{"compound": "O vacancy near the amorphous Al2O3/amorphous InGaZnO4 interface", "system": "4.2 Å into the amorphous Al2O3 from interface 2, at a site bonded to 3 Al", "method": "HSE06", "remark": "one site in one model; one charge is only metastable; not converged with the cell's size; a lower structure may be missing; this method missed its lab check; includes rebonding", "vertical transition level relative to the a-InGaZnO4 valence band maximum, q = +1 → +2 [eV]": 1.97, "Franck-Condon relaxation energy in charge state +2 after the vertical transition from +1 [eV]": 3.51, "configuration-coordinate difference ΔQ between the +2 and +1 charge states [amu^½ Å]": 21.6}
{"compound": "O vacancy near the amorphous SiO2/amorphous InGaZnO4 interface", "system": "2.2 Å into the amorphous InGaZnO4 from interface 1, at a site bonded to 1 Ga + 1 In + 1 Zn", "method": "HSE06", "remark": "one site in one model; one charge is only metastable; the glass itself may hold the carrier; a lower structure may be missing; this method missed its lab check; includes rebonding", "vertical transition level relative to the a-InGaZnO4 valence band maximum, q = +1 → +2 [eV]": 0.54, "Franck-Condon relaxation energy in charge state +2 after the vertical transition from +1 [eV]": 2.73, "configuration-coordinate difference ΔQ between the +2 and +1 charge states [amu^½ Å]": 14.7}
{"compound": "H_i near the a-HfO2/a-InGaZnO4 interface", "system": "0.3 Å into the amorphous HfO2 from interface 1, bonded to 1 O at charge +1, bonded to 1 In + 1 Zn at charge -1", "method": "HSE06", "remark": "one site in one model; one charge is only metastable; this method missed its lab check; includes rebonding", "vertical transition level relative to the a-InGaZnO4 valence band maximum, q = 0 → +1 [eV]": 0.65, "Franck-Condon relaxation energy in charge state +1 after the vertical transition from 0 [eV]": 5.49, "configuration-coordinate difference ΔQ between the +1 and 0 charge states [amu^½ Å]": 18.9}